{"formula": "K2Pa(PO4)2", "sg": "P-3", "xc": "DFT (r2SCAN)", "volume [Å³/atom]": 17.3}
{"formula": "orthorhombic Ag2ZnF5", "sg": "#63", "xc": "DFT (r2SCAN)", "field gradient Vzz (Ag) [×10²¹ V/m²]": 7.12, "field gradient's asymmetry (Ag)": 0.81, "field gradient Vzz (Zn) [×10²¹ V/m²]": 6.59, "field gradient's asymmetry (Zn)": 0.31, "quadrupole coupling size (Zn) [MHz]": 19.4, "highest NQR line (Zn) [MHz]": 5.73}